Calculated properties

Crystal, Case, Theory, Remark, Nuclear quadrupole coupling constant C_Q of ⁶⁷Zn [MHz]
amorphous InGaZnO4, "Zn atom (bonded to 4 O; 3.94 Å from the defect) at an O vacancy holding one H (charge +1; as H on metal; the missing O was bonded to 1 In and 3 Zn; nearest metals Zn at 1.8 Å, Zn at 2.0 Å, In at 2.2 Å, Zn at 2.6 Å and Ga at 3.3 Å)", HSE06 on r2SCAN geometries, such values missed their lab check; a learned potential made the glass, 25.5